| Compound | System | Theory | Zn-C distance in the transition state (breaking bond) [Å] | Magnitude of the transition state's imaginary frequency (rigid slab) [cm-1] | Net Bader charge on the adsorbate in the transition state [e] | Zero-point correction to the forward barrier [eV] |
|---|---|---|---|---|---|---|
| Zn(C$_{2}$H$_{5}$)$_{2}$* → Zn(C$_{2}$H$_{5}$)* + C$_{2}$H$_{5}$* on Mo(110) precovered with 5.3 I atoms/nm² | 1.12 nm² cell | rev-vdW-DF2 | 2.57 | 77 | -0.40 | -0.01 |